Calculated properties

Al$_5$P$_2$As$_2$Sb (Imm2) by HSE06 => computed electronic band gap 1.57 eV
Sr3S2Se (P-3m1) by B3LYP => computed electronic band gap 3.70 eV